Q: What does DFT (r2SCAN) give for Mo2 Ta1 in Fmmm?
A: The density of states within about 0.4 eV of the Fermi level is 0.527 states/eV per atom.

Q: What does r2SCAN+rVV10 give for Pt1 Y1 Zn1 in I4mm?
A: The density of states within about 0.4 eV of the Fermi level is 0.366 states/eV per atom.

Task: estimate the DFT (r2SCAN) result for Al1 In1 P1 Sb1 in P3m1.
Answer: density of states within about 0.4 eV of the Fermi level 0.071 states/eV per atom

Task: estimate the DFT (LDA) result for Ge1 Si1 Ta1 Y1 in Pmc2_1 ((1,1) superlattice).
Answer: density of states within about 0.4 eV of the Fermi level 0.356 states/eV per atom

Q: What does DFT (LDA) give for Ge1 Si1 W1 in Cmme ((2,2) superlattice)?
A: The density of states within about 0.4 eV of the Fermi level is 0.190 states/eV per atom, the shear modulus (Hill average) is 178.3 GPa, the Young's modulus (Hill average) is 420.5 GPa, the Poisson's ratio (Hill average) is 0.179, the longitudinal speed of sound in a polycrystal is 6.341 km/s and the transverse speed of sound in a polycrystal is 3.964 km/s.

Task: estimate the WC result for Ge1 Hf1 in P6_3/mmc.
Answer: density of states within about 0.4 eV of the Fermi level 0.338 states/eV per atom

Q: What does AM05 give for Pd1 Pt3 Si4 in Pm?
A: The density of states within about 0.4 eV of the Fermi level is 0.243 states/eV per atom.

Q: What does DFT-PBE give for Ag2 Cu1 In1 in Pmm2?
A: The density of states within about 0.4 eV of the Fermi level is 0.294 states/eV per atom.

Q: What does DFT-PBEsol give for N1 Nb2 O1 in R-3m?
A: The density of states within about 0.4 eV of the Fermi level is 0.554 states/eV per atom.

Task: estimate the DFT-PBEsol result for Li1 Sc1 in P4/nmm ((2,2) superlattice).
Answer: density of states within about 0.4 eV of the Fermi level 1.329 states/eV per atom

Task: estimate the DFT-PBE result for W in Im-3m.
Answer: density of states within about 0.4 eV of the Fermi level 0.470 states/eV per atom

Task: estimate the DFT-PBEsol result for Bi4 O4 S1 Te1 in P4/nmm ((2,2) superlattice).
Answer: density of states within about 0.4 eV of the Fermi level 0.055 states/eV per atom

Task: estimate the DFT-PBEsol result for C2 Cr2 Hf1 N2 Zr1 in P3m1 ((1,1) superlattice) (remark: not the ground state).
Answer: density of states within about 0.4 eV of the Fermi level 0.662 states/eV per atom, spin polarisation near the Fermi level 49.86 % and largest spin moment on one atom 1.462 μB

Q: What does BLYP give for C2 Hf1 N2 Zr3 in Pmm2 ((2,2) superlattice)?
A: The density of states within about 0.4 eV of the Fermi level is 0.208 states/eV per atom.

Task: estimate the DFT-PBEsol result for As1 In2 N1 in P-4m2.
Answer: density of states within about 0.4 eV of the Fermi level 0.210 states/eV per atom

Task: estimate the DFT-PBE result for NbWGe2Si2 in Cmmm.
Answer: density of states within about 0.4 eV of the Fermi level 0.287 states/eV per atom